Computed values

formula, system, functional, remark, binding energy (positive if bound) relative to 2 separate atoms of interstitial F 5.2 Å into the amorphous HfO2 (Fermi level at the CBM of amorphous HfO2) [eV]
an O vacancy with added 2 F near the interface of amorphous HfO2 on amorphous Al2O3, 0.1 Å into the amorphous Al2O3 from interface 1, HSE06, one site in one model; includes a wider rearrangement of the stack; its depth differs with its charge; not checked against measurements, -1.43